AlAsO3 (space group R-3), temperature: 300 by HSE06+D3 → orientation-averaged phonon thermal conductivity at 300 K excluding phonon-isotope scattering (BTE with the HSE06 hybrid functional) 37.44 W/mK, 4-phonon scattering normalised by total scattering for heat-transporting modes at 300 K (phonon Boltzmann equation, HSE06 hybrid DFT) 2.0 %, HSE06 BTE mean free path Λ50 at 50% thermal conductivity accumulation at 300 K 158.5 nm
trigonal GeInTe3 (space group P-31m) by HSE06+D3 → orientation-averaged phonon thermal conductivity at 300 K excluding phonon-isotope scattering (BTE with the HSE06 hybrid functional) 1.66 W/mK
tetragonal BiBr2NdO2 (space group P4mm) by HSE06+D3 → orientation-averaged phonon thermal conductivity at 300 K excluding phonon-isotope scattering (BTE with the HSE06 hybrid functional) 3.54 W/mK